[DFT (r2SCAN)] a-InGaZnO4 cooled at a rate of 270 × 10¹² K/s, Ga atom (bonded to 4 O; 3.41 Å from the defect) at interstitial H (charge -1; as a hydroxyl; nearest metals Zn at 2.5 Å, Ga at 2.8 Å, In at 2.9 Å, Zn at 3.0 Å and Ga at 3.1 Å) (remark: not checked against measurements; a learned potential made the glass; metals trap two of the electrons, and in HSE06 such forms are almost never as stable as charge +1; includes a lasting rearrangement of the glass; without the cell's charged background, about 0.2 eV higher per unit of positive charge; with the core hole its sign may differ): initial-state Ga 1s binding-energy shift (relative to its element's mean in the defect-free film) = 0.15 eV, initial-state Ga 1s binding-energy shift (relative to the same atom without the defect) = 0.06 eV